PET-OMat-S (machine-learned potential) predicts that TiNb2CN2 [I4mm, tetragonal] (-1.6% uniaxial strain along [001]) has an E(ε) − E(0) of 4.208 meV atom⁻¹ and a uniaxial stress (+ tensile, − compressive) of -7.964 GPa.
rev-vdW-DF2 gives WMoTe4 [P-6m2, hexagonal] (at 6 GPa) (remark: doubtful) a direction-averaged hole mass m_h (harmonic mean) of 0.604 m₀.
PBE+D3(BJ) predicts that TiMoS3Se [P3m1, trigonal] (on the lattice of WMoS3Se) has a ⟨d_NN⟩ of 2.415 Å and an average of the 6 shortest interatomic distances from the Ti site of 2.454 Å.
Experiment gives SiC (F-43m) a band gap of 2.3 eV (β, sphalerite, 298 K). SCAN gives 3C-SiC a computed band gap E_g of 1.71 eV.
DFT-PBEsol predicts that CuGaSeTe [Cm, monoclinic] has an average of the 6 shortest interatomic distances from the Cu site of 2.710 Å.
DFT-PBE predicts that PtNi5 [Pmmm, orthorhombic] (-1% uniaxial strain along [001]) has a net magnetization of 0.60 μ_B/atom.
DFT (LDA) predicts that NbW [Pm-3m, cubic] has a DOS within ~0.2 eV of E_F of 0.543 states/eV per atom and an average v_F of 8.839 10⁵ m/s.
SevenNet-l3i5 (machine-learned potential) predicts that MgHfInC [P-6m2, hexagonal] has a formation energy from the elements of -0.31 eV/atom.
MACE-MPA-0 (machine-learned potential) predicts that TiSiC2 [P3m1, trigonal] (remark: without LO-TO splitting) has an ω_max(Γ) of 702 cm^-1.
DFT-PBEsol predicts that Ti2RuFeO6 [R3, rhombohedral] (at 3 GPa) has a lattice constant a of 4.757 Å, a unit cell dimension c of 14.48 Å, a density of 6.123 g/cm^3, a ⟨d_NN⟩ of 1.927 Å, a shortest bond length from Ti to its first coordination sphere of 1.921 Å and a longest Ti bond length in the first coordination shell of 2.050 Å.
WC gives TiGe [P63/mmc, hexagonal] a DOS within ~0.2 eV of E_F of 0.310 states/eV per atom and an average v_F of 3.087 10⁵ m/s.
DFT-PBEsol gives InYbAl2O6 [P-3m1, trigonal] (at 10 GPa) (remark: 4f levels left out) a direction-averaged hole mass m_h (harmonic mean) of 1.532 m₀.
DFT-PBE predicts that Mn4SiGe3 [R3, rhombohedral] (-1.5% biaxial strain in the (11-20) plane) has a DOS within ~0.2 eV of E_F of 0.688 states/eV per atom, a spin polarisation near the Fermi level of 6.37 %, a largest on-site spin moment of 1.972 μ_B, an E(ε) − E(0) of 5.073 meV atom⁻¹ and a direction-averaged in-plane stress σ_ip (positive for tension) of -3.848 GPa.
Experimentally, Ag2Se (β) has a band gap of 0.07 eV. HSEsol predicts that Ag2Se [Cmcm, orthorhombic] (started as Pnma) has a computed band gap E_g of 1.19 eV.
SevenNet-0+D3(BJ) (machine-learned potential) gives BiSbTe3 [R3m, rhombohedral] (-3% uniaxial strain along [11-20]) a volume per atom of 32.2 Å^3/atom.
DFT-PBE predicts that Na2ZnSiO4 [C2221] (remark: doubtful: it includes the strain energy of another functional's geometry) has a formation energy from the elements of -2.09 eV/atom.
In the lab, Pb (Fm-3m) shows a shear modulus of 5.59 GPa (293 K, typical value) and a Young's modulus of 16 GPa. DFT-PBEsol predicts that hcp Pb [P63/mmc] has a DOS within ~0.2 eV of E_F of 0.562 states/eV per atom, a Hill shear modulus of 10.99 GPa, a Hill-averaged Young's modulus of 30.56 GPa, an elastic tensor component C11 of 68.31 GPa, an elastic tensor component C12 of 42.75 GPa and an elastic tensor component C13 of 34.36 GPa.
HSE06@PBE predicts that Li2TaNbO6 [R3, rhombohedral] (+1.6% uniaxial strain along [0001]) has a computed band gap E_g of 5.43 eV.
DFT (LDA) gives Fe7O8 [R-3m] (-1.5% uniaxial strain along [0001]) a net magnetization of 0.26 μ_B/atom.
HSE06@PBE predicts that NbF5 [I4/m, tetragonal] (on the lattice of BiF5) has a computed smallest valence-to-conduction band gap at the same k-point of 7.122 eV.
DFT-PBE predicts that Zr4CN3 [Cmmm, orthorhombic] (+2% uniaxial strain along [001], other dimensions held) has a computed band gap E_g of 0.00 eV.
DFT-PBE gives Au7Cu3 [C2, monoclinic] (+3% biaxial strain in the (100) plane) a volume per atom of 16.9 Å^3/atom.
SevenNet-0 (machine-learned potential) predicts that Ba2ZrRuO6 [P4/mmm, tetragonal] has an elastic tensor component C44 of 68.20 GPa, a VRH Poisson's ratio of 0.290, a longitudinal sound speed in the polycrystalline material of 6.179 km/s, a speed of sound (shear waves, polycrystal) of 3.362 km/s and an elastic Debye temperature θ_D of 458.1 K.
DFT-PBEsol gives Ti6SeS5 [P-6m2, hexagonal] (+0.75% biaxial strain in the (0001) plane) a DOS within ~0.4 eV of E_F of 0.600 states/eV per atom, an E(ε) − E(0) of 1.108 meV atom⁻¹ and a direction-averaged in-plane stress σ_ip (positive for tension) of 1.766 GPa.